Computed values

- cleavage of bromine from surface-bound SiBr<sub>2</sub>CH<sub>3</sub>, with SiBrCH<sub>3</sub> and Br both staying adsorbed, on Mo<sub>3</sub>Si(110) terminated by silicon: harmonic transition-state theory on rev-vdW-DF2 (remark: this method missed its lab check on barriers) log10 of the forward rate coefficient in s⁻¹ at 200 °C 10.8, log10 of the forward rate coefficient in s⁻¹ at 300 °C 11.1, log10 of the forward rate coefficient in s⁻¹ at 400 °C 11.4, log10(k<sub>rev</sub>/s⁻¹) at 300 °C, per site at unit coverages 10.9
- SiH<sub>2</sub>I* → SiH<sub>2</sub>* + I* on Cu(111): harmonic transition-state theory on r2SCAN+rVV10//rev-vdW-DF2 (remark: the same calculation in rev-vdW-DF2 missed its lab check on barriers) log10 of the forward rate coefficient in s⁻¹ at 200 °C 13.0, log10 of the forward rate coefficient in s⁻¹ at 300 °C 12.9, log10 of the forward rate coefficient in s⁻¹ at 400 °C 12.8, log10(k<sub>rev</sub>/s⁻¹) at 300 °C, per site at unit coverages 10.2
- HCOOH* → COOH* + H* on Cp-precovered Mo(110) (2.3 Cp/nm²), 1.75 nm² of surface per periodic cell: harmonic transition-state theory on optB88-vdW//rev-vdW-DF2 (remark: the same calculation in rev-vdW-DF2 missed its lab check on clean surfaces' barriers) log10 of the forward rate coefficient in s⁻¹ at 200 °C 10.5, log10 of the forward rate coefficient in s⁻¹ at 300 °C 11.0, log10 of the forward rate coefficient in s⁻¹ at 400 °C 11.4, log10(k<sub>rev</sub>/s⁻¹) at 300 °C, per site at unit coverages 5.1
- CH<sub>2</sub>CHCC* → CHCHCC* + H* on Ru(10-15): harmonic transition-state theory on optB88-vdW//rev-vdW-DF2 (remark: the same calculation in rev-vdW-DF2 missed its lab check on barriers) log10 of the forward rate coefficient in s⁻¹ at 200 °C 7.0, log10 of the forward rate coefficient in s⁻¹ at 300 °C 8.1, log10 of the forward rate coefficient in s⁻¹ at 400 °C 8.8, log10(k<sub>rev</sub>/s⁻¹) at 300 °C, per site at unit coverages 7.6
- Ir(CH<sub>3</sub>C(O)CC(CH<sub>3</sub>)O)(CO)<sub>2</sub>(a) → Ir(CO)<sub>2</sub>(a) + CH<sub>3</sub>C(O)CC(CH<sub>3</sub>)O(a) on iridium (211): harmonic transition-state theory on rev-vdW-DF2 (remark: this method missed its lab check on barriers) log10 of the forward rate coefficient in s⁻¹ at 200 °C 8.4, log10 of the forward rate coefficient in s⁻¹ at 300 °C 9.1, log10 of the forward rate coefficient in s⁻¹ at 400 °C 9.6, log10(k<sub>rev</sub>/s⁻¹) at 300 °C, per site at unit coverages 3.7
- reaction SiH3SiH2SiH2* → SiH3SiH2* + SiH2* on Si/Ti-terminated C54-TiSi2(131) (axes a < b < c): harmonic transition-state theory on RPBE//rev-vdW-DF2 (remark: a bond is so stretched that an adsorbate may be little more than its pieces; the barrier may be too low, as DFT didn't follow the whole path) log10 of the forward rate coefficient in s⁻¹ at 200 °C 6.2, log10 of the forward rate coefficient in s⁻¹ at 300 °C 7.5, log10 of the forward rate coefficient in s⁻¹ at 400 °C 8.4
- the reaction CH3N(CH2)CHCN(CH2)CH3* → CH3N(CH2)CCHN(CH2)CH2* + H* on Ni-terminated δ-Ni2Si(100) (axes b < a < c): harmonic transition-state theory on RPBE//rev-vdW-DF2 (remark: the barrier may be too low, as DFT didn't follow the whole path) log10 of the forward rate coefficient in s⁻¹ at 200 °C 2.0, log10 of the forward rate coefficient in s⁻¹ at 300 °C 3.8, log10 of the forward rate coefficient in s⁻¹ at 400 °C 5.0, log10(k<sub>rev</sub>/s⁻¹) at 300 °C, per site at unit coverages 7.1
- SiF<sub>2</sub>CH<sub>3</sub>* → CH<sub>3</sub>* + SiF<sub>2</sub>* on Si-terminated IrSi(011) (b < a < c): harmonic transition-state theory on RPBE//rev-vdW-DF2 log10 of the forward rate coefficient in s⁻¹ at 200 °C 6.0, log10 of the forward rate coefficient in s⁻¹ at 300 °C 7.2, log10 of the forward rate coefficient in s⁻¹ at 400 °C 8.1, log10(k<sub>rev</sub>/s⁻¹) at 300 °C, per site at unit coverages 1.5
- reaction Sc(CH3CH(CH2)CH3)Cp2* → Sc(CH3C(CH2)CH3)Cp2* + H* on Al/Sc-terminated Al3Sc(111): harmonic transition-state theory on rev-vdW-DF2 (remark: this method missed its lab check on barriers; a pose with a barely broken bond is lower) log10 of the forward rate coefficient in s⁻¹ at 200 °C 9.2, log10 of the forward rate coefficient in s⁻¹ at 300 °C 10.0, log10 of the forward rate coefficient in s⁻¹ at 400 °C 10.6
- SiCl<sub>3</sub>OC(CH<sub>3</sub>)(CHC(CH<sub>3</sub>)(O))* → SiCl<sub>2</sub>OC(CH<sub>3</sub>)(CHC(CH<sub>3</sub>)(O))* + Cl* on the Si-terminated PtSi(011) surface (b < a < c): harmonic transition-state theory on optB88-vdW//rev-vdW-DF2 (remark: the same calculation in rev-vdW-DF2 missed its lab check on barriers; a lower, chelated state may have been missed) log10 of the forward rate coefficient in s⁻¹ at 200 °C 3.0, log10 of the forward rate coefficient in s⁻¹ at 300 °C 4.7, log10 of the forward rate coefficient in s⁻¹ at 400 °C 5.8
- the reaction CH3F* → CH3* + F* on Si-terminated MnP-type RhSi(011) (axes b < a < c): harmonic transition-state theory on RPBE//rev-vdW-DF2 (remark: a structure isn't fully relaxed) log10 of the forward rate coefficient in s⁻¹ at 200 °C 7.0, log10 of the forward rate coefficient in s⁻¹ at 300 °C 8.0, log10 of the forward rate coefficient in s⁻¹ at 400 °C 8.7, log10(k<sub>rev</sub>/s⁻¹) at 300 °C, per site at unit coverages -14.1, log₁₀ of the surface reaction probability per collision from the gas phase at 300 °C -7.6
- reaction Mo(cyclo[CCHCHCHCHCH])(C6H6)* → Mo(C6H6)* + cyclo[CCHCHCHCHCH]* on Mo/N-terminated β-Mo2N(001): harmonic transition-state theory on optB88-vdW//rev-vdW-DF2 (remark: the same calculation in rev-vdW-DF2 missed its lab check on barriers; a much lower path may exist) log10 of the forward rate coefficient in s⁻¹ at 200 °C -6.2, log10 of the forward rate coefficient in s⁻¹ at 300 °C -2.9, log10 of the forward rate coefficient in s⁻¹ at 400 °C -0.5, log10(k<sub>rev</sub>/s⁻¹) at 300 °C, per site at unit coverages 2.6
- Al(C<sub>2</sub>H<sub>5</sub>)<sub>3</sub>Cl(ads) + Ti(CH<sub>3</sub>)Cl<sub>2</sub>(ads) → Al(C<sub>2</sub>H<sub>5</sub>)<sub>2</sub>Cl(ads) + Ti(C<sub>2</sub>H<sub>5</sub>)(CH<sub>3</sub>)Cl<sub>2</sub>(ads) on Al-terminated γ-TiAl(110): harmonic transition-state theory on optB88-vdW//rev-vdW-DF2 (remark: the same calculation in rev-vdW-DF2 missed its lab check on barriers) log10 of the forward rate constant in site⁻¹ s⁻¹ at 200 °C and unit coverages 7.4, log10 of the forward rate constant in site⁻¹ s⁻¹ at 300 °C and unit coverages 8.1, log10 of the forward rate constant in site⁻¹ s⁻¹ at 400 °C and unit coverages 8.6, log10(k<sub>rev</sub>/s⁻¹) at 300 °C, per site at unit coverages 4.2
- reaction CN* → C* + N* on Mo/Si-terminated tetragonal MoSi2(110): harmonic transition-state theory on RPBE//rev-vdW-DF2 log10 of the forward rate coefficient in s⁻¹ at 200 °C -2.5, log10 of the forward rate coefficient in s⁻¹ at 300 °C 0.1, log10 of the forward rate coefficient in s⁻¹ at 400 °C 2.0, log10(k<sub>rev</sub>/s⁻¹) at 300 °C, per site at unit coverages -9.4
- the reaction CH2C* → CHC* + H* on Al/Ir-terminated IrAl(110): harmonic transition-state theory on r2SCAN+rVV10//rev-vdW-DF2 (remark: the same calculation in rev-vdW-DF2 missed its lab check on barriers) log10 of the forward rate coefficient in s⁻¹ at 200 °C 4.3, log10 of the forward rate coefficient in s⁻¹ at 300 °C 5.9, log10 of the forward rate coefficient in s⁻¹ at 400 °C 7.0, log10(k<sub>rev</sub>/s⁻¹) at 300 °C, per site at unit coverages 2.4
- reaction Al(Me-amd)(CH3)* → Al(Me-amd)* + CH3* on Al-terminated θ-CuAl2(001) precovered with 8.2 N per nm², 1.46 nm² cell, Me-amd: N,N'-dimethylacetamidinate: harmonic transition-state theory on r2SCAN+rVV10//rev-vdW-DF2 (remark: the same calculation in rev-vdW-DF2 missed its lab check on clean surfaces' barriers; the surface itself rearranges; the saddle has no imaginary mode on a rigid slab; the search may have missed a lower arrangement of the layer; may include a further rebuilding of the surface) log10 of the forward rate coefficient in s⁻¹ at 200 °C -3.4, log10 of the forward rate coefficient in s⁻¹ at 300 °C -0.6, log10 of the forward rate coefficient in s⁻¹ at 400 °C 1.3, log10(k<sub>rev</sub>/s⁻¹) at 300 °C, per site at unit coverages 7.0
- the reaction CH3OH* → CH2OH* + H* on Rh(111): harmonic transition-state theory on optB88-vdW//rev-vdW-DF2 (remark: the same calculation in rev-vdW-DF2 missed its lab check on barriers) log10 of the forward rate coefficient in s⁻¹ at 200 °C 5.2, log10 of the forward rate coefficient in s⁻¹ at 300 °C 6.4, log10 of the forward rate coefficient in s⁻¹ at 400 °C 7.3, log10(k<sub>rev</sub>/s⁻¹) at 300 °C, per site at unit coverages 6.1, log₁₀ of the surface reaction probability per collision from the gas phase at 300 °C -3.9
- CH<sub>3</sub>OH* + O* → CH<sub>3</sub>O* + OH* on W(110): harmonic transition-state theory on optB88-vdW//rev-vdW-DF2 (remark: the same calculation in rev-vdW-DF2 missed its lab check on barriers; a lower minimum lies just before the saddle) log10 of the forward rate constant in site⁻¹ s⁻¹ at 200 °C and unit coverages 9.9, log10 of the forward rate constant in site⁻¹ s⁻¹ at 300 °C and unit coverages 10.3, log10 of the forward rate constant in site⁻¹ s⁻¹ at 400 °C and unit coverages 10.5
- the reaction Al(CH2CHCH2)(N(CH3)2)* → Al(N(CH3)2)* + CH2CHCH2* on Al/Rh-terminated RhAl(110): harmonic transition-state theory on r2SCAN+rVV10//rev-vdW-DF2 (remark: the same calculation in rev-vdW-DF2 missed its lab check on barriers) log10 of the forward rate coefficient in s⁻¹ at 200 °C 7.2, log10 of the forward rate coefficient in s⁻¹ at 300 °C 8.5, log10 of the forward rate coefficient in s⁻¹ at 400 °C 9.3, log10(k<sub>rev</sub>/s⁻¹) at 300 °C, per site at unit coverages 5.1
- the reaction AlI3* → AlI2* + I* on Al/Ni-terminated NiAl(110) precovered with 12.8 Al per nm², 0.94 nm² cell: harmonic transition-state theory on rev-vdW-DF2 (remark: this method missed its lab check on clean surfaces' barriers; may be too fast, as any rise to the separated fragments isn't counted) log10 of the forward rate coefficient in s⁻¹ at 200 °C 10.0, log10 of the forward rate coefficient in s⁻¹ at 300 °C 10.5, log10 of the forward rate coefficient in s⁻¹ at 400 °C 10.8, log₁₀ of the surface reaction probability per collision from the gas phase at 300 °C 0.0
- the reaction Ti(NH2)Cl2* → Ti(NH)Cl2* + H* on N/Ti-terminated TiN(100): harmonic transition-state theory on RPBE//rev-vdW-DF2 log10 of the forward rate coefficient in s⁻¹ at 200 °C 3.4, log10 of the forward rate coefficient in s⁻¹ at 300 °C 5.0, log10 of the forward rate coefficient in s⁻¹ at 400 °C 6.1, log10(k<sub>rev</sub>/s⁻¹) at 300 °C, per site at unit coverages 6.4
- reaction Ru(acac)3* + H* → Ru(acac)2* + Hacac* on Ru/Si-terminated CsCl-type RuSi(110), Hacac: acetylacetone (enol), acac: acetylacetonate: harmonic transition-state theory on optB88-vdW//rev-vdW-DF2 (remark: the same calculation in rev-vdW-DF2 missed its lab check on barriers; the path may rise further; only an estimate, as no saddle converged) log10 of the forward rate constant in site⁻¹ s⁻¹ at 200 °C and unit coverages 0.3, log10 of the forward rate constant in site⁻¹ s⁻¹ at 300 °C and unit coverages 2.6, log10 of the forward rate constant in site⁻¹ s⁻¹ at 400 °C and unit coverages 4.3, log10(k<sub>rev</sub>/s⁻¹) at 300 °C, per site at unit coverages -7.7
- CH<sub>3</sub>NH(a) → CH<sub>2</sub>NH(a) + H(a) on HfN(100)-Hf/N: harmonic transition-state theory on rev-vdW-DF2 (remark: this method missed its lab check on barriers; the program warned about an electronic state) log10 of the forward rate coefficient in s⁻¹ at 200 °C 5.4, log10 of the forward rate coefficient in s⁻¹ at 300 °C 6.7, log10 of the forward rate coefficient in s⁻¹ at 400 °C 7.6, log10(k<sub>rev</sub>/s⁻¹) at 300 °C, per site at unit coverages 6.7
- the reaction AlHF2* → AlF2* + H* on Al-terminated Al3Ti(110): harmonic transition-state theory on rev-vdW-DF2 (remark: this method missed its lab check on barriers) log10 of the forward rate coefficient in s⁻¹ at 200 °C 10.1, log10 of the forward rate coefficient in s⁻¹ at 300 °C 10.8, log10 of the forward rate coefficient in s⁻¹ at 400 °C 11.2, log10(k<sub>rev</sub>/s⁻¹) at 300 °C, per site at unit coverages 11.0, log₁₀ of the surface reaction probability per collision from the gas phase at 300 °C 0.0